{"formula": "scheelite calcium tungsten oxide", "case": "oxygen monovacancy (V_{O})", "xc": "r2SCAN with HSE06 band edges", "remark": "further charges may be stable", "transition level above valence band (+2/+1) [eV]": 2.41, "transition level below conduction band (+2/+1) [eV]": 3.27, "transition level above valence band (+1/0) [eV]": 3.63, "transition level below conduction band (+1/0) [eV]": 2.06}
{"formula": "monoclinic hafnia", "sg": "P21/c, #14", "case": "titanium–strontium complex (Ti_{Hf}–Sr_{Hf})", "xc": "HSE06", "remark": "the host may rearrange around Sr_Hf–Ti_Hf(0)", "transition level above valence band (0/-2) [eV]": 1.39, "transition level below conduction band (0/-2) [eV]": 4.30}
{"formula": "M-type holmium tantalate", "case": "tantalum on the holmium site (Ta_{Ho})", "xc": "r2SCAN with HSE06 band edges", "remark": "further charges may be stable; 4f levels left out", "transition level above valence band (+2/+1) [eV]": 3.97, "transition level below conduction band (+2/+1) [eV]": 1.75, "transition level above valence band (+1/0) [eV]": 4.90, "transition level below conduction band (+1/0) [eV]": 0.81, "transition level above valence band (0/-1) [eV]": 5.18, "transition level below conduction band (0/-1) [eV]": 0.54}
{"formula": "ZnTe", "sg": "F-43m", "case": "Te vacancy", "xc": "HSE06", "transition level above valence band (+2/0) [eV]": 0.98, "transition level below conduction band (+2/0) [eV]": 1.34}
{"formula": "2H-SnS2", "sg": "P-3m1", "case": "S on Sn's site", "xc": "DD-RSH-CAM", "remark": "further charges may be stable", "transition level above valence band (+1/0) [eV]": 0.45, "transition level below conduction band (+1/0) [eV]": 2.24}
{"formula": "monoclinic zirconium dioxide", "case": "nitrogen–fluorine complex (N_{O}–F_{O})", "xc": "HSE06", "remark": "F_O–N_O(+5) may not be converged", "transition level above valence band (+5/+3) [eV]": 1.33, "transition level below conduction band (+5/+3) [eV]": 3.88}
{"formula": "Rb2Pd3Se4", "sg": "Fddd, #70", "case": "arsenic atom occupying a selenium lattice site (As_{Se})", "xc": "HSE06", "transition level above valence band (+1/0) [eV]": 0.08, "transition level below conduction band (+1/0) [eV]": 1.55, "transition level above valence band (0/-1) [eV]": 0.73, "transition level below conduction band (0/-1) [eV]": 0.89}
{"formula": "Na8GeAs4", "sg": "Fd-3m, #227", "case": "arsenic monovacancy (V_{As})", "xc": "r2SCAN with HSE06 band edges", "transition level above valence band (+2/+1) [eV]": 0.13, "transition level below conduction band (+2/+1) [eV]": 0.57, "transition level above valence band (+1/0) [eV]": 0.69, "transition level below conduction band (+1/0) [eV]": 0.02}
{"formula": "L-Mg2NF", "case": "carbon atom occupying a nitrogen lattice site (C_{N})", "xc": "HSE06", "remark": "further charges may be stable", "transition level above valence band (+1/0) [eV]": 0.78, "transition level below conduction band (+1/0) [eV]": 2.82, "transition level above valence band (0/-1) [eV]": 1.67, "transition level below conduction band (0/-1) [eV]": 1.93}
{"formula": "AlN (aluminum nitride)", "case": "hafnium–germanium complex (Hf_{Al}–Ge_{Al})", "xc": "PBE0", "transition level above valence band (+2/0) [eV]": 4.29, "transition level above valence band (0/-1) [eV]": 5.11, "transition level above valence band (-1/-2) [eV]": 5.74}
{"formula": "beta-silicon nitride", "case": "vacancy–vacancy complex (V_{Si}–V_{N})", "xc": "HSE06", "transition level above valence band (-1/-3) [eV]": 2.40, "transition level below conduction band (-1/-3) [eV]": 3.37}
{"formula": "MgZrN2", "sg": "R-3m, #166", "case": "lithium atom occupying a magnesium lattice site (Li_{Mg})", "xc": "HSE06", "transition level above valence band (0/-1) [eV]": 0.00, "transition level below conduction band (0/-1) [eV]": 2.04}
{"formula": "luzonite-type In0.25Ga0.75As", "case": "magnesium atom occupying an indium lattice site (Mg_{In})", "xc": "r2SCAN+rVV10 with HSE06 band edges", "transition level above valence band (0/-1) [eV]": 0.03, "transition level below conduction band (0/-1) [eV]": 0.97}
{"formula": "α-aluminum oxide", "case": "tantalum atom occupying an aluminum lattice site (Ta_{Al})", "xc": "r2SCAN with HSE06 band edges", "transition level above valence band (0/-1) [eV]": 6.86, "transition level below conduction band (0/-1) [eV]": 1.24, "transition level above valence band (-1/-2) [eV]": 7.88, "transition level below conduction band (-1/-2) [eV]": 0.22}
{"formula": "ordered Ge0.1875Si0.8125", "sg": "P1, #1", "case": "hydrogen at an interstitial site (H_{i})", "xc": "HSE06", "transition level above valence band (+1/-1) [eV]": 0.70, "transition level below conduction band (+1/-1) [eV]": 0.41}
{"formula": "beta-gallium(III) oxide", "sg": "C2/m, #12", "case": "hydrogen–vacancy complex (H_{i}–V_{Ga})", "xc": "r²SCAN", "remark": "v_Ga–H_i(+2) can rearrange into a lower defect; the host may rearrange around v_Ga–H_i(+2); the host may rearrange around v_Ga–H_i(+1); v_Ga–H_i can rearrange into a lower defect", "transition level above valence band (+2/+1) [eV]": 0.17}
{"formula": "Rb3Pr3P4S16", "sg": "P-1, #2", "case": "sulfur monovacancy (V_{S}), site 2i at 0.27 0.08 0.7", "xc": "r2SCAN+rVV10 with HSE06 band edges", "remark": "further charges may be stable; 4f levels left out", "transition level above valence band (+2/+1) [eV]": 0.38, "transition level below conduction band (+2/+1) [eV]": 2.89, "transition level above valence band (+1/0) [eV]": 0.87, "transition level below conduction band (+1/0) [eV]": 2.40}
{"formula": "MgCdTe2", "sg": "P-4m2", "case": "Pr on Cd's site", "xc": "r2SCAN+rVV10 with HSE06 band edges", "remark": "further charges may be stable; 4f levels left out", "transition level above valence band (+1/-1) [eV]": 2.24, "transition level below conduction band (+1/-1) [eV]": 0.13}
{"formula": "SrSnSi3O9", "sg": "P-6c2, #188", "case": "antimony atom occupying a tin lattice site (Sb_{Sn})", "xc": "DD-RSH-CAM", "transition level above valence band (+1/-1) [eV]": 6.53, "transition level below conduction band (+1/-1) [eV]": 1.77}
{"formula": "Ag2CdSiSe4", "sg": "I-42m, #121", "case": "hydrogen at an interstitial site (H_{i})", "xc": "r2SCAN+rVV10 with HSE06 band edges", "transition level above valence band (+1/-1) [eV]": 0.99, "transition level below conduction band (+1/-1) [eV]": 0.41}
{"formula": "ordered Mg0.5Cd0.5SnAs2", "sg": "I-4, #82", "case": "lithium atom occupying a cadmium lattice site (Li_{Cd})", "xc": "HSE06", "transition level above valence band (0/-1) [eV]": 0.02, "transition level below conduction band (0/-1) [eV]": 0.82}
{"formula": "ordered Sr0.5Ca0.5P", "sg": "P-62m, #189", "case": "oxygen atom occupying a phosphorus lattice site (O_{P}), site 2e at 0 0 0.19", "xc": "r2SCAN+rVV10 with HSE06 band edges", "transition level above valence band (0/-1) [eV]": 0.06, "transition level below conduction band (0/-1) [eV]": 1.07}
{"formula": "Ca2LaNbO6", "sg": "R3, #146", "case": "hydrogen at an interstitial site (H_{i})", "xc": "r2SCAN with HSE06 band edges", "transition level above valence band (+1/-1) [eV]": 3.85, "transition level below conduction band (+1/-1) [eV]": 1.47}
{"formula": "C8H13CdCl2N5O4", "sg": "P-1, #2", "case": "chlorine monovacancy (V_{Cl}), site 2i at 0.49 0.65 0.1", "xc": "r2SCAN+rVV10 with HSE06 band edges", "transition level above valence band (+1/-1) [eV]": 2.91, "transition level below conduction band (+1/-1) [eV]": 1.54}
{"formula": "ZnAlAsSe", "sg": "R3m", "case": "Mg on Al's site", "xc": "r2SCAN with HSE06 band edges", "transition level above valence band (0/-1) [eV]": 0.08, "transition level below conduction band (0/-1) [eV]": 2.34}
{"formula": "Ag2HgGeS4", "sg": "Pc, #7", "case": "mercury on the germanium site (Hg_{Ge})", "xc": "HSE06", "transition level above valence band (0/-2) [eV]": 0.93, "transition level below conduction band (0/-2) [eV]": 0.61}
{"formula": "ordered GeSe0.875S0.125", "sg": "P-1, #2", "case": "hydrogen at an interstitial site (H_{i})", "xc": "HSE06", "transition level above valence band (+1/-1) [eV]": 0.84, "transition level below conduction band (+1/-1) [eV]": 0.59}
{"formula": "tetragonal strontium magnesium tungstate", "case": "strontium monovacancy (V_{Sr})", "xc": "r2SCAN with HSE06 band edges", "remark": "further charges may be stable", "transition level above valence band (+2/-1) [eV]": 0.69, "transition level below conduction band (+2/-1) [eV]": 3.77, "transition level above valence band (-1/-2) [eV]": 1.12, "transition level below conduction band (-1/-2) [eV]": 3.34}
{"formula": "BaSnF6 (barium hexafluorostannate)", "sg": "R-3, #148", "case": "interstitial tin (Sn_{i})", "xc": "HSE06", "remark": "further charges may be stable", "transition level above valence band (+4/+2) [eV]": 3.29, "transition level below conduction band (+4/+2) [eV]": 4.56, "transition level above valence band (+2/0) [eV]": 5.24, "transition level below conduction band (+2/0) [eV]": 2.61}
{"formula": "Mg2Al2S5", "sg": "P-3m1, #164", "case": "interstitial sulfur (S_{i})", "xc": "HSE06", "remark": "further charges may be stable", "transition level above valence band (0/-2) [eV]": 1.68, "transition level below conduction band (0/-2) [eV]": 1.26}
{"formula": "CsCuS4", "sg": "P212121, #19", "case": "bromine atom occupying a sulfur lattice site (Br_{S}), site 4a at 0.18 0.9 0.1", "xc": "r2SCAN+rVV10 with HSE06 band edges", "transition level above valence band (+1/0) [eV]": 0.61, "transition level below conduction band (+1/0) [eV]": 2.24, "transition level above valence band (0/-1) [eV]": 1.35, "transition level below conduction band (0/-1) [eV]": 1.50}
{"formula": "MgCdSe2", "sg": "P3m1", "case": "Se vacancy, site 1a at 0 0 0.63", "xc": "r2SCAN+rVV10 with HSE06 band edges", "transition level above valence band (+2/0) [eV]": 1.03, "transition level below conduction band (+2/0) [eV]": 1.33}